6H-SiC [P63mc] by r2SCAN with HSE06 band edges → Fermi-level limit for hole doping measured upward from the top of the valence band -0.66 eV, n-type pinning energy below the conduction band minimum -1.55 eV
ordered Hf0.25Zr0.75O2 [I-42m] by r2SCAN with HSE06 band edges → Fermi-level limit for hole doping measured upward from the top of the valence band 1.91 eV